Computed values

Q: What does r2SCAN meta-GGA give for a normal Si-Si bond close to the Si(001)/SiO2 interface in model 2 (1.9 Å into the Si from interface 1, total charge +1, reaction: Si-H-Si → Si-Si + H on a nearby anion) (remark: one path at one site in one model; the products have a lower arrangement; not checked against measurements)?
A: The reverse activation energy is 0.54 eV and the energy of the final state relative to the initial state is 0.91 eV.

Task: estimate the r2SCAN+rVV10 result for a C adatom on the hollow site with a dangling bond and three Si back-bonds, near the SiO2 interface on polar 4H-SiC faces (model 3) (0.5 Å into the amorphous SiO2 from interface 1, the Si face, (0001), of 4H-SiC against SiO2, total charge 0, reaction: C• + H2 → C-H + H) (remark: one path at one site in one model; the products have a lower arrangement; the same calculation in HSE06 missed its lab check).
Answer: reverse activation energy 0.39 eV

Q: What does rev-vdW-DF2//r2SCAN+rVV10 give for the reaction BH3(g) → BH2* + H* (dissociative adsorption) at neighbouring atoms of two dimers in one row (bare Si and bare Si) on clean Si(001)-(2×1) (2.36 nm² simulation cell) (remark: r2SCAN+rVV10 missed its lab check on barriers; a higher saddle may lie on the way; the path was followed in a higher electronic state; the saddle covers only a later part of the step; the saddle covers only part of the step)?
A: The reverse activation energy is 0.41 eV.

Task: estimate the RPBE//r2SCAN+rVV10 result for the reaction O-H* + O-GaCl2* → (O)2GaCl* + HCl (later ligand exchange; following O-H* + GaCl3 → O-GaCl2* + HCl; the grafted Ga is bonded to one O and one OH of the surface) on amorphous SiO2 with 4.1 × 10¹⁴ OH groups/cm² (computational cell spanning 1.45 nm^2) (remark: r2SCAN+rVV10 missed its lab check on barriers; one patch of a glass that a learned potential made; other bonds change too).
Answer: reverse activation barrier Ea,r with respect to the adsorbed products 0.26 eV and maximum rise in energy from any state to a later one on the full reaction and desorption profile 1.32 eV

Task: estimate the HSE06-D3(BJ)//r2SCAN+rVV10 with a CCSD(T) cluster correction result for the reaction N-H* + N-Si(NH2)3* → (N)2Si(NH2)2* + NH3 (condensation; following N-H* + SiCl4 → N-SiCl3* + HCl and then N-SiCl3* + NH3 → N-SiCl2(NH2)* + HCl and then N-SiCl2(NH2)* + NH3 → N-SiCl(NH2)2* + HCl and then N-SiCl(NH2)2* + NH3 → N-Si(NH2)3* + HCl; the grafted Si is bonded to one NH of the surface) on β-Si3N4(0001) surface with 6.0 NH2/nm² and 6.0 NH/nm² (computational cell spanning 1.50 nm^2) (remark: not checked against measurements; a higher saddle may lie on the way; the by-product is still bonded).
Answer: reverse activation barrier Ea,r with respect to the adsorbed products 0.48 eV

Task: estimate the rev-vdW-DF2//r2SCAN+rVV10 result for the reaction SiH4(g) → SiH3* + H* (dissociative adsorption) at two atoms of one trimer (bare As and bare As) on bare InAs(111)B-(2×2) (1.92 nm² simulation cell) (remark: r2SCAN+rVV10 missed its lab check on barriers; other bonds change too).
Answer: reverse activation energy 0.55 eV

Q: What does HSE06-D3(BJ)//r2SCAN+rVV10 give for the reaction AsH2* + H* → AsH* + H2(g) (elimination from an adsorbed fragment; the group's H leaves with the other site's H) at the two atoms of one dimer (Ge-AsH2 and Ge-H) on otherwise H-passivated Ge(001)-2×1 surface (2.56 nm² simulation cell) (remark: not checked against measurements; the path's product lies well above the lowest)?
A: The Eb,rev referenced to the adsorbed products is 0.06 eV.